With scalar-relativistic PBE0, we obtain for a pair of neutral Tc and Pb atoms in vacuum (pair energy minus the sum of the isolated-atom energies, lowest state found) (remark: not checked against measurements) an energy relative to the separated atoms at R = 0.4 Å of 7975.0 eV, an energy relative to the separated atoms at R = 0.45 Å of 5569.4 eV, an energy relative to the separated atoms at R = 0.5 Å of 3999.7 eV, an energy relative to the separated atoms at R = 0.6 Å of 2214.9 eV, an energy relative to the separated atoms at R = 0.7 Å of 1287.2 eV and an energy relative to the separated atoms at R = 0.8 Å of 761.8 eV.

Calculations on an isolated pair of neutral Rb and Ta atoms (lowest electronic state found, relative to the separate atoms) with scalar-relativistic LDA (remark: not checked against measurements) yield an energy relative to the separated atoms at R = 0.35 Å of 9158.1 eV, an energy relative to the separated atoms at R = 0.4 Å of 6265.9 eV, an energy relative to the separated atoms at R = 0.45 Å of 4419.7 eV, an energy relative to the separated atoms at R = 0.5 Å of 3159.8 eV, an energy relative to the separated atoms at R = 0.6 Å of 1651.4 eV and an energy relative to the separated atoms at R = 0.7 Å of 929.6 eV.